First-principles data

Ni5Ag2Sn in I4/mmm
functional: r²SCAN
density of states within about 0.2 eV of the Fermi level: 0.929 states/eV per atom

KSnTe2 in I4/mcm
functional: HLE17
density of states within about 0.2 eV of the Fermi level: 0.356 states/eV per atom

Nb$_{2}$Ru$_{3}$ intermetallic in I4/mmm
functional: GGA-PBEsol
density of states within about 0.2 eV of the Fermi level: 0.730 states/eV per atom

Nb4V2Mo3 in P-3m1, -2% biaxial strain in the (0001) plane
functional: OFR2
density of states within about 0.2 eV of the Fermi level: 1.081 states/eV per atom

Cu$_{3}$Al intermetallic in P6$_{3}$/mmc, -1.5% biaxial strain in the (10-10) plane
functional: r²SCAN
density of states within about 0.2 eV of the Fermi level: 0.294 states/eV per atom
energy relative to the unstrained cell: 4.142 meV/atom
mean in-plane stress, positive in tension: -3.842 GPa

Cu2ZnGeS4 in P-42m, on the lattice of Cu2ZnSnS4
functional: GGA-PBEsol
density of states within about 0.2 eV of the Fermi level: 0.113 states/eV per atom

zirconium molybdenum silicide ZrMoSi in P$\bar{6}$2m
functional: r²SCAN
density of states within about 0.2 eV of the Fermi level: 1.038 states/eV per atom
energy relative to the Pnma structure: 94.84 meV/atom

Co2PtPd in Pmmm
functional: AM05
density of states within about 0.2 eV of the Fermi level: 1.209 states/eV per atom
mean Fermi velocity: 3.003 10⁵ m/s
spin polarisation near the Fermi level: -70.45 %
largest spin moment on one atom: 1.816 μB

CrPt$_{6}$Pb intermetallic in P4/mmm
functional: GGA-PBEsol
density of states within about 0.2 eV of the Fermi level: 1.101 states/eV per atom
spin polarisation near the Fermi level: 55.88 %
largest spin moment on one atom: 2.653 μB
orbital moment of the most magnetic element: 0.202 μB

Cr2Hf2C3 in R3m, -1% biaxial strain in the (10-10) plane
functional: r²SCAN
remark: doubtful: the average over energy may be far from the value at the Fermi level itself, and can even change the other way
density of states within about 0.2 eV of the Fermi level: 0.238 states/eV per atom

lanthanum lead nitride La3PbN2 in I4/mmm
functional: r²SCAN
density of states within about 0.2 eV of the Fermi level: 0.502 states/eV per atom

scandium chromium iron carbide ScCrFe$_{2}$C in P4/mmm
functional: GGA-PBEsol
remark: doubtful
density of states within about 0.2 eV of the Fermi level: 1.000 states/eV per atom